{"formula": "alpha-aluminium oxide", "case": "V_Al-C_Al complex", "xc": "HSE06", "remark": "C_Al–v_Al(-3) may not be converged", "spin magnetic moment in the -3 charge state [μB]": 1}
{"formula": "orthorhombic yttrium(III) fluoride", "case": "(0 1 0) slab, outermost layer F, subsurface YF", "xc": "r2SCAN", "E − E_VBM of occupied surface states [eV]": 0.21, "offset of the empty surface band minimum below the bulk CBM [eV]": 0.55, "average surface stress (f_xx + f_yy)/2 (positive in tension) [N/m]": 1.6}
{"formula": "elpasolite Cs2F6NaSc", "case": "F_i", "xc": "r2SCAN with HSE06 band edges", "(0/+) level relative to the valence band maximum [eV]": 1.31, "(0/+) level's depth below the conduction band minimum [eV]": 8.14, "(-/0) level relative to the valence band maximum [eV]": 2.98, "(-/0) level's depth below the conduction band minimum [eV]": 6.46}
{"formula": "AgInTe0.5Se1.5", "sg": "No. 122", "case": "disordered solid solution", "xc": "r2SCAN+rVV10", "formation enthalpy [eV atom⁻¹]": -0.4}